At the HSE06 hybrid DFT level, TaWRu4Pt2 [I4/mmm, no. 139] shows a N(E) within ~0.2 eV of EF of 0.301 states/eV per atom, a G_VRH of 209.6 GPa, an E_Hill of 520.1 GPa, a c11 of 617.0 GPa, a c12 of 133.9 GPa and a c13 of 251.2 GPa.

According to HSE06 hybrid DFT, SrPd5 [P6/mmm] has a N(E) within ~0.2 eV of EF of 0.617 states/eV per atom.